aqueous cleavage of the Zn-O bond of Zn(OH)(H2O)2-OZn(OH)(H2O)2 (a cluster model of an oxide of In, Ga, Zn or Sn, such as IGZO or ITO) by HF2⁻ with NH4⁺, 3 further explicit waters, etchant at 1 mol/L, its parts already together, a path on which the metal first binds the new group
functional: PBE0-D3(BJ)/SMD//B3LYP-D4
remark: this method missed its lab check; the change with temperature is unreliable; the metal has fewer neighbors than in many solids, so may react far more easily than its film; the metal may hold too few waters; ωB97M-V's barriers on metals are below measured ones; forms with a further bridge, which can be much lower, were left out
log10 of the per-bond transition state theory rate in s⁻¹ at 80 °C with 1 M preformed etchant complex: 7.1